Calculated properties

formula & case & theory & remark & result \\
\hline
bare, unpassivated NiSi(010) (space group No. 62, Pnma setting, b shortest) & Cl atom (bonded to Si of the surface) of reacted SiCl4 (split into Cl3Si (on Ni and Si) and Cl (on Si)), at a coverage of 0.89/nm² & PBEsol ΔSCF on r²SCAN+rVV10 geometries & not checked against measurements; the thin slab distorts; the surface is metastable, as it has a lower form; other products may be lower & Cl 2p3/2 XPS chemical shift referenced to Cl bonded to Si in the free SiCl4 molecule after addition of the adsorbate-free surface's work function -3.35 eV \\
one Cs atom on free-standing monolayer 1H-TaS2 with one Ta vacancy & where it lands & rev-vdW-DF2 & - & Bader charge of Cs 0.88 e; atomic moment of cesium by Hirshfeld analysis 0.00 μB; N↑ − N↓ 0 μB; shortest Cs-S distance 3.31 Å \\
the gas-phase reaction MoF5Cl → MoF5 + Cl & - & a collision-limit estimate on r²SCAN-D4//PBE0-D3(BJ) & not checked against measurements & log10 of an upper bound on the high-pressure rate constant in s⁻¹ at 200 °C -9.7; log10 of an upper bound on the high-pressure rate constant in s⁻¹ at 300 °C -4.9; log10 of an upper bound on the high-pressure rate constant in s⁻¹ at 400 °C -1.6 \\
rearranged form of bare monoclinic HfO2(001), after replacing 2.8 O per nm² by 2 Br each & reaction O(surface) + 2 HBr(g) → 2 Br(surface) + H2O(g), 1.05 nm² cell & RPBE//r²SCAN+rVV10 & not checked against measurements; a rebuilt layer, which a real surface needn't reach & mean differential reaction energy over the range from zero to this coverage -0.91 eV; incremental reaction energy, averaged from 0.9 per nm² up to this coverage -0.35 eV \\